Simulation summary

Formula	Symmetry	Case	Functional	Remark	Surface energy per unit area [J/m^2]
Y2IrSi2	P4/mbm	(100) surface, 6.4 Å film	HISS+SOC	doubtful: it includes the strain energy of another functional's geometry	1.76